Relaxed structures from a DFT study of the aqueous cleavage of the Hf-O bond of Hf(OSiH3)2(OH)-OSiH3 (a cluster model of a silicate of Hf) by H3PO4; 3 further explicit waters

They can include metastable forms and fragments. Learned potentials proposed many of the starting structures.

The reactants' complex (19 H, 1 Hf, 11 O, 1 P and 3 Si atoms, singlet), relaxed in B3LYP-D4 in a continuum of water:
35
pbc="F F F"
O -1.172 1.889 -0.723
Hf 0.832 0.987 -0.242
O 1.678 1.842 -1.83
Si 2.005 2.597 -3.231
O 1.22 2.439 1.075
Si 0.977 3.316 2.424
O 2.23 -0.359 0.221
Si 2.806 -1.798 0.724
O -2.216 -1.776 0.907
P -1.645 -3.056 0.356
O -1.062 -3.835 1.631
O -0.622 -2.956 -0.734
O -2.812 -3.992 -0.22
O -0.082 -0.573 -1.563
O -0.429 0.077 1.42
O -3.152 0.183 -0.757
H -1.419 2.691 -0.236
H 0.83 2.558 -4.144
H 2.358 4.023 -2.992
H 3.151 1.948 -3.923
H 1.058 2.46 3.639
H 2.004 4.385 2.54
H -0.364 3.961 2.402
H 1.952 -2.367 1.8
H 4.185 -1.639 1.259
H 2.854 -2.773 -0.398
H -1.977 1.276 -0.719
H -3.555 -4.131 0.393
H -0.593 -4.66 1.416
H -0.28 -1.512 -1.236
H -0.808 -0.326 -2.157
H -1.114 -0.636 1.239
H 0.041 -0.189 2.225
H -2.884 -0.561 -0.161
H -3.994 0.508 -0.405

The products' complex (19 H, 1 Hf, 11 O, 1 P and 3 Si atoms, singlet), relaxed in B3LYP-D4 in a continuum of water:
35
pbc="F F F"
O 1.188 -1.767 0.296
Hf 0.962 0.026 -0.647
O 1.581 1.159 0.867
Si 1.6 2.286 2.041
O 2.591 0.015 -1.805
Si 3.563 0.239 -3.092
O -0.882 -2.482 1.71
Si -2.204 -2.94 0.824
O -1.884 2.586 -0.595
P -2.106 1.321 0.168
O -3.558 0.785 -0.231
O -2.131 1.581 1.717
O -1.09 0.214 -0.122
O -0.061 -1.048 -2.408
O 0.383 1.909 -1.83
O -1.246 -0.267 3.269
H -0.059 -2.223 1.182
H 0.745 3.447 1.683
H 1.105 1.719 3.325
H 2.987 2.778 2.261
H 4.973 -0.071 -2.736
H 3.161 -0.646 -4.219
H 3.501 1.648 -3.566
H -3.318 -1.985 1.055
H -1.873 -2.974 -0.622
H -2.646 -4.286 1.264
H 1.578 -2.539 -0.137
H -3.85 -0.007 0.255
H -1.773 0.831 2.317
H -0.875 -1.541 -2.213
H 0.477 -1.622 -2.977
H -0.437 2.346 -1.463
H 1.057 2.599 -1.935
H -1.076 -1.089 2.743
H -0.381 -0.002 3.62

An intermediate (19 H, 1 Hf, 11 O, 1 P and 3 Si atoms, singlet), relaxed in B3LYP-D4 in a continuum of water:
35
pbc="F F F"
O 0.614 -1.135 2.022
Hf -0.246 0.365 0.594
O 0.92 1.755 1.435
Si 2.356 2.524 1.483
O -1.91 0.641 1.665
Si -3.414 0.605 2.286
O -0.949 1.488 -0.987
Si -2.309 2.356 -1.285
O 1.304 -0.252 -0.734
P 1.721 -0.156 -2.2
O 0.758 0.899 -2.886
O 3.183 0.482 -2.277
O 1.772 -1.445 -2.946
O 0.321 -3.216 -1.507
O -1.224 -1.492 -0.215
O 1.381 -3.432 1.02
H 0.935 -2.023 1.658
H 2.985 2.563 0.133
H 2.18 3.922 1.955
H 3.294 1.833 2.408
H -4.091 1.916 2.099
H -4.237 -0.441 1.622
H -3.37 0.307 3.742
H -3.526 1.524 -1.095
H -2.401 3.53 -0.378
H -2.282 2.842 -2.689
H 2.347 -3.511 0.977
H 0.052 1.222 -2.24
H 3.28 1.318 -1.787
H 0.864 -2.657 -2.125
H -0.046 -3.943 -2.031
H -0.707 -2.181 -0.725
H -1.92 -1.95 0.282
H 1.077 -3.437 0.081
H 1.287 -0.821 2.646

An intermediate (19 H, 1 Hf, 11 O, 1 P and 3 Si atoms, singlet), relaxed in B3LYP-D4 in a continuum of water:
35
pbc="F F F"
O -2.265 -0.392 -0.282
Hf -0.302 0.539 -0.421
O -0.334 0.171 -2.386
Si -0.759 -0.074 -3.938
O -0.883 2.433 -0.395
Si -1.103 3.969 0.106
O 0.744 -1.453 -0.342
Si 1.319 -2.449 -1.561
O -0.28 0.27 1.644
P 0.183 -0.731 2.741
O 1.233 -1.657 2.12
O 0.9 0.152 3.883
O -0.975 -1.405 3.419
O -3.144 -1.487 1.866
O 3.345 -0.127 1.246
O 1.803 1.195 -0.378
H -2.715 -0.769 -1.053
H -1.07 1.217 -4.607
H 0.346 -0.732 -4.685
H -1.962 -0.945 -4.023
H -1.481 4.004 1.544
H 0.146 4.757 -0.072
H -2.185 4.617 -0.681
H 0.181 -2.914 -2.383
H 1.987 -3.596 -0.905
H 2.282 -1.703 -2.399
H -2.643 -0.82 0.569
H -2.369 -1.461 2.498
H 1.707 0.602 3.582
H -3.84 -0.957 2.285
H 0.992 -1.663 0.646
H 2.694 -0.77 1.624
H 4.014 -0.666 0.796
H 2.45 0.699 0.229
H 1.983 2.145 -0.288

An intermediate (19 H, 1 Hf, 11 O, 1 P and 3 Si atoms, singlet), relaxed in B3LYP-D4 in a continuum of water:
35
pbc="F F F"
O -0.415 -2.078 -0.855
Hf -1.026 0.019 -0.367
O -1.007 2.011 -0.157
Si -0.12 3.367 0.016
O -2.904 -0.23 -0.935
Si -4.319 -0.491 -1.698
O -1.119 -0.538 1.538
Si -0.962 -1.32 2.956
O 3.471 1.349 -0.628
P 2.621 0.025 -0.933
O 1.271 0.231 -0.045
O 3.405 -1.115 -0.372
O 2.169 -0.014 -2.362
O 1.672 -3.081 0.358
O -0.387 0.221 -2.52
O 1.792 0.708 2.421
H -0.348 -2.338 -1.787
H -0.958 4.566 -0.25
H 0.421 3.474 1.398
H 1.03 3.382 -0.929
H -5.154 0.739 -1.679
H -4.088 -0.88 -3.115
H -5.077 -1.582 -1.029
H -2.16 -2.164 3.215
H -0.825 -0.355 4.078
H 0.231 -2.208 2.952
H 3.072 2.164 -0.981
H 1.471 0.407 0.947
H 0.38 -2.486 -0.376
H 1.543 -3.036 1.319
H 2.372 -2.407 0.157
H -0.656 1.044 -2.959
H 0.621 0.154 -2.604
H 2.716 0.989 2.511
H 1.269 1.472 2.714

The products' complex (19 H, 1 Hf, 11 O, 1 P and 3 Si atoms, singlet), relaxed in B3LYP-D4 in a continuum of water:
35
pbc="F F F"
O 1.305 0.651 -1.484
Hf 0.793 0.136 0.589
O 1.433 -1.732 0.417
Si 1.368 -3.302 -0.026
O 2.447 1.035 1.248
Si 3.539 2.168 1.669
O -0.463 -0.093 -3.25
Si -0.399 -1.64 -3.851
O -1.122 -0.293 -0.09
P -2.49 0.343 -0.472
O -2.625 0.495 -1.965
O -3.615 -0.736 -0.057
O -2.689 1.608 0.353
O -2.311 1.035 2.987
O -0.139 2.222 0.691
O -0.017 -0.1 2.615
H 1.688 1.516 -1.699
H 1.93 -3.479 -1.39
H 2.157 -4.133 0.921
H -0.035 -3.794 -0.028
H 2.868 3.455 1.995
H 4.311 1.727 2.861
H 4.496 2.41 0.556
H -0.757 -2.626 -2.801
H -1.329 -1.796 -4.996
H 0.995 -1.862 -4.297
H 0.649 0.404 -2.212
H -2.561 1.272 2.055
H -3.673 -0.892 0.901
H -3.009 0.442 3.304
H -1.327 0.169 -2.779
H -1.138 2.189 0.616
H 0.081 2.809 1.431
H -0.927 0.316 2.816
H 0.564 0.075 3.372

An intermediate (19 H, 1 Hf, 11 O, 1 P and 3 Si atoms, singlet), relaxed in B3LYP-D4 in a continuum of water:
35
pbc="F F F"
O 0.544 1.172 -2.179
Hf 0.438 0.562 -0.255
O 0.16 -0.42 1.809
Si 1.271 -0.715 3.027
O -0.074 2.29 0.622
Si -0.795 3.016 1.889
O 2.372 0.576 0.27
Si 3.821 1.164 0.718
O -1.587 -0.055 -0.44
P -2.626 -0.945 0.243
O -2.99 -2.118 -0.741
O -2.208 -1.409 1.605
O -3.989 -0.145 0.427
O -1.102 -2.456 -2.499
O -1.045 -0.2 -3.896
O 0.796 -1.614 -0.82
H 1.314 1.588 -2.59
H 2.251 -1.731 2.583
H 0.519 -1.21 4.202
H 1.96 0.552 3.345
H -0.798 4.492 1.703
H -0.085 2.712 3.161
H -2.206 2.564 2.031
H 4.526 0.203 1.606
H 3.67 2.449 1.453
H 4.678 1.408 -0.474
H -0.435 0.337 -3.322
H -4.402 0.159 -0.399
H -0.761 -0.854 1.863
H -1.057 -3.262 -3.036
H -2.288 -2.308 -1.447
H -0.62 -0.233 -4.766
H -1.105 -1.676 -3.129
H 1.692 -1.861 -1.098
H 0.158 -2.029 -1.464

An intermediate (19 H, 1 Hf, 11 O, 1 P and 3 Si atoms, singlet), relaxed in B3LYP-D4 in a continuum of water:
35
pbc="F F F"
O 0.037 -1.723 -1.54
Hf 0.13 0.239 -0.604
O 1.412 1.089 -1.85
Si 2.189 2.138 -2.826
O -1.269 -0.377 1.043
Si -2.931 -0.224 1.189
O -1.586 0.694 -1.526
Si -2.785 0.903 -2.605
O 1.514 -0.674 0.657
P 1.614 -1.433 2.011
O 1.941 -2.886 1.826
O 2.877 -0.799 2.787
O 0.351 -1.123 2.82
O 0.091 1.586 3.215
O 1.194 -3.797 -0.57
O 0.179 2.053 0.653
H 0.223 0.606 3.227
H 1.388 2.411 -4.048
H 3.504 1.582 -3.239
H 2.424 3.427 -2.121
H -3.589 -1.001 0.117
H -3.297 -0.765 2.517
H -3.309 1.202 1.093
H -3.113 -0.381 -3.281
H -4.014 1.402 -1.932
H -2.391 1.891 -3.646
H -0.71 -0.728 1.847
H 0.828 1.955 3.726
H 2.769 0.143 3.003
H 0.501 -2.563 -1.179
H -0.688 -1.987 -2.127
H 1.518 -3.502 0.329
H 1.991 -4.026 -1.073
H 0.835 2.737 0.444
H 0.17 1.931 1.662

A reactant or product on its own (9 H, 1 Hf, 7 O, 1 P and 2 Si atoms, singlet), relaxed in B3LYP-D4 in a continuum of water:
20
pbc="F F F"
O 0.9 -2.229 -0.978
P -0.261 -2.708 0.004
O -1.366 -3.42 -0.893
O 0.291 -3.68 0.965
O -0.922 -1.446 0.592
Hf -0.867 0.576 0.841
O -2.459 1.18 1.838
O 0.73 1.072 1.867
Si 2.255 1.382 2.375
O -0.781 1.358 -0.953
Si -0.394 1.545 -2.535
H -1.868 -2.833 -1.487
H -3.28 1.536 1.47
H 0.65 -1.564 -1.643
H 3.218 1.22 1.256
H 2.346 2.773 2.887
H 2.627 0.445 3.466
H -1.616 1.834 -3.326
H 0.229 0.294 -3.047
H 0.567 2.664 -2.699
